First-principles data

Crystal  Space group  Method  Result
mercury cadmium oxide HgCd5O6  C2/m  r2SCAN meta-GGA  Hg root mean square displacement (1D RMSD) at 0 K 0.033 angstrom; Cd root mean square displacement (1D RMSD) at 0 K 0.037 angstrom; O root mean square displacement (1D RMSD) at 0 K 0.062 angstrom
YMgIr2Ga2  P-3m1  r2SCAN meta-GGA  EFG V_zz (Ir) 12.1 ×10²¹ V/m²; EFG asymmetry (Ir) 0.00; modulus of the iridium nuclear quadrupole coupling e²Qq/h 238 MHz; highest Ir NQR frequency 119 MHz